Simulation summary

osmium tetraoxide (space group #15)
functional: r2SCAN+rVV10
avg. Bader charge (Os): 2.84 e
avg. Bader charge (O): -0.71 e

NH4OsCl6 (space group #2)
functional: r2SCAN+rVV10
per-atom electron population of the occupied N(2p) states: 4.2
barycentre of the filled part of the N 2p band referenced to the valence band edge E_v: -8.03 eV
per-atom electron population of the occupied H(1s) states: 0.4
barycentre of the filled part of the H 1s band referenced to the valence band edge E_v: -8.03 eV
per-atom electron population of the occupied Os(5d) states: 5.8
barycentre of the filled part of the Os 5d band referenced to the valence band edge E_v: -3.79 eV

Rh2Zn2Al7 (space group #12)
functional: r²SCAN
E_form: -0.46 eV atom⁻¹

Ba2Fe2As4O11 (space group #140)
functional: r2SCAN+U
avg. Bader charge (Ba): 1.66 e
avg. Bader charge (Fe): 1.90 e
avg. Bader charge (As): 1.74 e
avg. Bader charge (O): -1.28 e